Computed values

* LaAuIn2 [I4/mmm]: r2SCAN bulk modulus 63 GPa